Computed values

According to r2SCAN on HSE06 geometries, a substitutional calcium impurity at the gallium site (Ca_Ga) in beta-Ga2O3 (#12) (charge +1, spin 1, on the Ga site with 6 O at a mean 2.00 Å, about C1 symmetry, nucleus: O with 3 Ga at 1.84 to 1.98 Å, 2.73 Å from the atom with the most spin) has a ¹⁷O nuclear quadrupole coupling e²Qq/h of 2.90 MHz and a site spin magnetisation (Voronoi-cell integration) of 0.135 electrons. According to r2SCAN on HSE06 geometries, Al on Si's site in ZrSiO4 (I41/amd) (charge +1, spin 1, about C2 symmetry, nucleus: O with 1 Si at 1.63 Å and 2 Zr at 2.15 to 2.28 Å, 2.78 Å from the atom with the most spin, mean of 2 alike) (remark: a lower, rearranged state exists; in a test radical the isotropic part was over 25% off the all-electron value) has a ¹⁷O Fermi contact term of -3.28 MHz and a ¹⁷O dipolar hyperfine coupling T (A∥ = a_iso + 2T) of -4.02 MHz. At the HSE level, F on N's site with added H near the interface of Si3N4 on the polar faces of GaN (at a depth of 6.1 Å in GaN, measured from interface 1 between its Ga face (0001) and Si3N4) (remark: one site in one model; this method missed its lab check) shows a one third of the trace of the 69Ga hyperfine tensor A, atom with the most spin, charge state +2 of 1952.1 MHz. According to r2SCAN+rVV10, a Cl atom (in Cl4Ta; bonded to Ta, and to In of the surface; Cl-Ta 2.85 Å, Cl-surface In 2.52 Å) of reacted TaCl5 (split into Cl4Ta (on In and O) and Cl (on In)) on bare bixbyite In2O3(111) (coverage 0.56 per nm²) (remark: other products may be lower) has a perpendicular height above the outermost heavy atom of the adsorbate-free substrate of 1.4 Å. At the GGA-PBEsol level, the band of the C-C stretch of CH2 bonded to C and Si (mixed with the rock of CH3 bonded to C; wag of CH2 bonded to C and Si; the higher in wavenumber of 2 such; one mode per cell) at the reacting site after the step O-H* + Si(nPr)Cl3 → O-Si(nPr)Cl2* + HCl on hydroxylated monoclinic HfO2(-111) with terminal and bridging OH densities of 2.3 and 2.3 nm⁻² respectively (supercell cross-section 1.3 nm²) (remark: not checked against measurements; the product may have lower forms; rough, from few k-points) shows an IIR per cell (in-plane, x + y) of 19 km/mol. According to ωB97M-V/C-PCM//B3LYP-D4, aqueous-phase scission of the titanium–oxygen bond in Ti(OH)3-OTi(OH)3 (a molecular model for TiO2) by HBr (pathway with the new ligand coordinating to the metal first, 3 additional explicit waters, preformed etchant complex at 1 mol/L) (remark: this method missed its lab check; no saddle was found, so a constrained structure stands in for it; includes the metal's uptake of water; the metal may hold too few waters; forms with a further bridge, which can be much lower, were left out) has a Gibbs free energy of TS2 (Ti–O bond cleavage) relative to the separated reactants at 25 °C of 13.2 kJ/mol. At the LAK with a full core hole on r2SCAN geometries level, an O atom (neighbours Ga at 1.88 Å (which has 4 O), Ga at 1.89 Å (4 O), Zn at 1.92 Å (4 O)) in amorphous Ga-Zn oxide (Ga:Zn = 1:1) (defect-free, quenched sample 6, 1 eV broadening, energy scale calibrated to ZnO's measured peak) (remark: such values missed their lab check; a learned potential made the glass) shows an O K-edge absorption threshold (taken at a cross-section of 0.25 Mb) of 532.74 eV, a centroid energy of the O K-edge absorption spectrum between 528 and 548 eV of 538.78 eV, a photon energy of the 1st of 3 absorption maxima at the oxygen K edge of 534.4 eV, a position of the 2nd of 3 oxygen K-edge absorption peaks of 537.5 eV and an E_peak (O K-edge absorption, peak 3 of 3) of 540.9 eV. At the TASK level, an N vacancy with added H near the interface of SiO2 on the polar faces of GaN (at a depth of 5.9 Å in GaN, measured from interface 2 between its N face (000-1) and SiO2) (remark: one site in one model; a metastable level in HSE06; the passivant doesn't stay bonded at the defect; an unsure charge correction; its depth differs with its charge; the same calculation in HSE06 missed its lab check) shows a +4/+3 trap level above the GaN valence band edge of 0.29 eV. According to PW6B95-D3(BJ)//ωB97X-D3(BJ), the gas-phase insertion ScCp2Cl + SiCl2 → Sc(SiCl3)Cp2 (remark: the same calculation in ωB97M-V missed its lab check on transition metals' reaction enthalpies; the bond is only partly broken in the product) has a ΔrH(298 K) of -116.1 kJ/mol. At the HSE06 ΔSCF on r2SCAN geometries level, an O atom (neighbours Ga at 1.82 Å (which has 4 O), Zn at 1.97 Å (4 O), Zn at 2.04 Å (4 O), Zn at 2.07 Å (4 O)) in a-Ga-Zn-O (cation ratio Ga:Zn = 1:5) (sample 5, generated by quenching, no defect introduced) (remark: not checked against measurements; a learned potential made the glass) shows an O 1s binding energy relative to the average for oxygen in the defect-free film of 0.43 eV. According to r²SCAN, an In atom (bonded to 5 O; 3.66 Å from the defect) at an O vacancy (charge +2; the missing O was bonded to 4 Zn; nearest metals Zn at 1.9 Å, Zn at 2.2 Å, Zn at 2.4 Å, Zn at 2.7 Å and Zn at 2.9 Å) in amorphous InGaZnO_x (In/Ga/Zn molar ratio 1/1/2) (remark: such values missed their lab check, which had only other elements; a learned potential made the glass) has an indium-115 quadrupolar coupling C_Q of 207 MHz and an asymmetry parameter of the nuclear quadrupole interaction of 0.66. According to HSE, a vacant boron site adjacent to a substitutional sulfur impurity at the nitrogen site (Va_B–S_N) in cubic BN (#216) (charge +1, spin 1/2, about Cs symmetry, nucleus: B with 4 N at 1.54 to 1.56 Å, 1.54 Å from the atom with the most spin, mean of 2 alike) (remark: may be spin-contaminated; in a test radical the isotropic part was over 25% off the all-electron value) has a boron-11 hyperfine tensor eigenvalue closest to zero of -12.5 MHz, an intermediate-magnitude principal value of A(¹¹B) of -20.5 MHz, a ¹¹B principal hyperfine component Azz (largest in magnitude) of -21.8 MHz and a core-polarization contribution to the ¹¹B isotropic hyperfine coupling constant of 1.40 MHz. At the B3LYP-D4/C-PCM with no outer waters level, the [Pb(C5H7O2)(OH)] species in an aqueous medium (distorted trigonal pyramidal, singlet, ligand bound by 2 carbonyl O; ligand, in any protonation state: acetylacetonate) shows a distance from the most positive H to its bonded O atom of 0.970 Å, a zero-point vibrational energy (ZPVE) of 320.8 kJ/mol and a lead coordination number (CN) of 3. At the rev-vdW-DF2 level, H2O adsorbed on the Ru(0001) surface precovered with 5.9 × 10^14 Cl atoms/cm² (cell cross-section 1.02 nm^2) (remark: this method missed its lab check on clean surfaces) shows an E_ads (negative if bound) of -0.77 eV and a coverage-induced change in adsorption energy from the clean surface (positive if weaker) of -0.16 eV. At the ωB97X-D3(BJ) level, the gas-phase reaction of RuCl2(CO)2 with N2H4 giving the oxidative-addition product Ru(NH2)2Cl2(CO)2 (remark: spin-contaminated) shows an entropy of the singlet transition state for step 2 of 2 relative to the separated reactants at 298 K and 1 bar of -175.2 J/(mol K) and a ΔE_ZPE (separated reactants → transition state of singlet step 2 of 2) of -4.4 kJ/mol. At the r2SCAN+rVV10 on rev-vdW-DF2 geometries level, an ordered monolayer of the carboxylic acid C13H26O2 (R-COOH → RCOO* + ½ H2, R = dodecyl) on bare (111)-oriented iridium surface (coverage 3.93 molecules nm⁻², 1 per surface cell) (remark: this kind of calculation missed its lab check; such changes were mostly too negative) shows a work function change upon coating of -1.97 eV. At the PBEsol on HSE06 geometries level, hydrogen in an interstitial position adjacent to a substitutional aluminum impurity at the yttrium site (H_i–Al_Y) in cubic Y2O3 (#206) (charge +2, spin 1/2, on the Y site with 6 O at a mean 2.28 Å, about C1 symmetry, nucleus: Al with 4 O at 1.80 to 1.82 Å, part of the defect, 3.09 Å from the atom with the most spin) (remark: the isotropic part lacks core polarization) shows an isotropic ²⁷Al HFCC of -3.88 MHz and a ²⁷Al dipolar hyperfine coupling b (A∥ = a_iso + 2b) of 0.38 MHz. At the r2SCAN ΔSCF on HSE06 geometries level, an O atom (bonded to 2 Si at 1.61 to 1.63 Å with an angle of 171°; 2.7 Å from the defect's centre; 1.4 Å into the amorphous SiO2 from the interface at the C face (000-1) of 4H-SiC) at a C dangling bond (backed by three Si) with added F (charge 0; 0.2 Å into the 4H-SiC from the interface at the C face (000-1) of 4H-SiC) in a stack of nitrided SiO2 on the (0001) and (000-1) faces of 4H-SiC (remark: atoms' shifts narrowly missed their lab check; one small model of the interface) shows an O 1s BE shift vs. the same atom without the defect of -0.18 eV. At the HSE06 on r2SCAN geometries level, an O atom (bonded to 1 Ga and 3 Zn; 2.79 Å from the defect) at an O vacancy with one H 4.2 Å away (charge -1; as H on metal; the missing O was bonded to 1 In and 3 Zn; the metals nearest to the vacant site are Ga at 1.5 Å, In at 1.8 Å, Zn at 2.5 Å, Zn at 2.6 Å and Zn at 3.3 Å) in amorphous InGaZnO_x (In/Ga/Zn molar ratio 1/1/4) (remark: such values missed their lab check; a learned potential made the glass; metals trap two of the electrons, and in HSE06 such forms are almost never as stable as charge +1) shows an oxygen-17 quadrupolar coupling C_Q of 2.82 MHz. At the LAK on r2SCAN geometries level, a Ga atom (bonded to 5 O; 3.65 Å from the defect) at interstitial H (charge +1; as a hydroxyl; nearest metals Ga at 2.4 Å, In at 2.8 Å, Ga at 2.8 Å, In at 3.0 Å and Ga at 3.1 Å) in a-In-Ga-O (cation ratio In:Ga = 1:2) (remark: such values missed their lab check; a learned potential made the glass) shows a ⁷¹Ga NMR quadrupolar coupling parameter C_Q of 18.4 MHz. At the r2SCAN+rVV10 level, Mg-doped tetragonal (P42/nmc) ZrO2 with Mg on 6.25% of cation sites and compensating vacancies on 3.12% of O sites (epitaxially strained to the (001) plane of the polar phase at -2% biaxial strain, in its own lowest-energy orientation, single Zr30Mg2O62 SQS) (remark: this method missed its lab check) shows a total energy minus that of the monoclinic film of -1.1 meV per formula unit. According to LAK ΔSCF on r2SCAN geometries, an O atom (neighbours In at 2.13 Å (which has 6 O), In at 2.24 Å (5 O), In at 2.25 Å (5 O), In at 2.31 Å (5 O); 2.89 Å from the defect) at an O vacancy holding two H (charge 0; as two H on metals; the missing O was bonded to 3 In; nearest metals In at 2.0 Å, In at 2.1 Å, In at 2.2 Å, In at 3.3 Å and Zn at 3.3 Å) in amorphous In-Zn oxide (In:Zn = 5:1) (remark: not checked against measurements; a learned potential made the glass) has an O 1s binding energy relative to the average for oxygen in the defect-free film of 0.15 eV. According to rev-vdW-DF2//r2SCAN+rVV10, the etch step CCl4(g) → CCl3 (on 1 Ru) + Cl (on 1 Ru), where the CCl3 is held only through its Cl, with no bond from its C to the surface (CCl4 breaking its C-Cl bond) on bare RuAl(110) (1.00 nm² cell) (remark: not checked against measurements; its electronic state is in doubt; r2SCAN+rVV10's magnetism here may be an artefact) has an energy of reaction ΔEr for the same dissociation to the most energetically favorable product found (referenced to separated reactants, bonding not necessarily as written) of -2.72 eV. At the r²SCAN level, an In atom (bonded to 5 O; 3.85 Å from the defect) at interstitial H (charge -1; as H on metal; nearest metals In at 1.9 Å, In at 2.0 Å, Ga at 2.7 Å, In at 3.2 Å and In at 3.2 Å) in a-In-Ga-O (cation ratio In:Ga = 3:1) (remark: such values missed their lab check, which had only other elements; a learned potential made the glass; usually not the lowest form at this charge; includes a lasting rearrangement of the glass; the sign means little, as η is near 1) shows an indium-115 quadrupolar coupling C_Q of -167 MHz and an asymmetry parameter of the nuclear quadrupole interaction of 0.96. According to HSE06 ΔSCF, a Si atom (bonded to 3 O at 1.62 to 1.65 Å and 1 Si at 2.43 Å; 1.4 Å from the defect's centre; 4.4 Å into the amorphous SiO2 from the interface) at an O vacancy (charge 0; 3.4 Å into the amorphous SiO2 from the interface) in a stack of SiO2 on Si(110) (remark: atoms' shifts narrowly missed their lab check; one small model of the interface; the frozen core made Si's shifts 12% too large in test molecules) has a Si 2p BE shift vs. the same atom without the defect of -0.64 eV. At the GGA-PBEsol level, the band of the bend of GeH bonded to three Ge (2 modes per cell) at the reacting site after the step SiH3CH3(g) → SiH2CH3* + H* (at the two atoms of one dimer (bare Ge and bare Ge)) on clean Ge(001)-2×1 (2.6 nm² cell) (remark: not checked against measurements; the product may have lower forms) shows an IIR per cell (E ⊥ surface) of 0.3 km/mol. According to r2SCAN-D4//ωB97X-D3(BJ), the gas-phase dissociative ionization e⁻ + InMe2(iPr-amd) → InMe2 + iPr-amd⁺ (rearranged) + 2 e⁻ (iPr-amd: N,N'-diisopropylacetamidinato) (remark: not checked against measurements) has an Eth (thermochemical, 0 K) of 9.20 eV. According to DD-PBE0 on HSE06 geometries, Sb on Sn's site next to Zn on Sn's site in rutile SnO2 (P42/mnm) (charge 0, spin 1/2, about Cs symmetry, nucleus: O with 2 Sn at 2.13 to 2.16 Å and 1 Zn at 2.27 Å, with the most spin) has a ¹⁷O Fermi contact term of -50.9 MHz, a ¹⁷O dipolar hyperfine coupling T (A∥ = a_iso + 2T) of -133 MHz, a ¹⁷O nuclear quadrupole coupling e²Qq/h of -14.0 MHz and a site spin magnetisation (Voronoi-cell integration) of 0.918 electrons. According to PBEsol on HSE06 geometries, a substitutional calcium impurity at the aluminum site (Ca_Al) in AlN (charge 0, spin 1/2, about Cs symmetry, nucleus: Al with 4 N at 1.87 to 1.90 Å, 4.53 Å from the atom with the most spin, mean of 2 alike) has a ²⁷Al quadrupolar coupling constant of -2.40 MHz and a site spin magnetisation (Voronoi-cell integration) of 0.005 electrons. At the ωB97M-V/SMD//B3LYP-D4 level, Si-Si bond oxidation by CH3CO3H with HF in aqueous solution, SiHF2-SiH3 cluster model of silicon (3 additional explicit water molecules, 1 M preassociated etchant, stepwise oxidation) (remark: this method missed its lab check) shows a gas-phase electronic contribution to the activation free energy at 25 °C of 35.4 kJ/mol, an implicit solvation contribution to the free energy barrier at 25 °C of -34.5 kJ/mol, a zero-point energy contribution to the Gibbs free energy of activation at 25 °C of 2.3 kJ/mol, a thermal enthalpy contribution to the Gibbs free energy of activation at 25 °C of -0.4 kJ/mol and an activation entropy term −TΔS‡ at 25 °C of 52.7 kJ/mol. At the r²SCAN level, a Zn atom (bonded to 4 O; 3.14 Å from the defect) at interstitial H (charge -1; as a hydroxyl; nearest metals Zn at 2.4 Å, Zn at 2.6 Å, Zn at 2.6 Å, Zn at 2.6 Å and Zn at 2.7 Å) in a-Ga-Zn-O (cation ratio Ga:Zn = 1:2) (remark: not checked against measurements; a learned potential made the glass; metals trap two of the electrons, and in HSE06 such forms are almost never as stable as charge +1; includes a lasting rearrangement of the glass; without the cell's charged background, about 0.2 eV higher per unit of positive charge; with the core hole its sign may differ) shows an initial-state Zn 1s core-level shift (CLS) from the mean Zn binding energy in the defect-free film of 0.02 eV and an initial-state Zn 1s core-level shift (CLS) from the same atom's binding energy in the pristine structure of -0.02 eV. According to ωB97M-V without VV10//ωB97X-D3(BJ), gaseous Te(OH)(OtBu) (name: (tert-butoxo)(hydroxo)tellurium) (remark: not checked against measurements) has an α_iso (static, electronic) of 14.7 Å^3.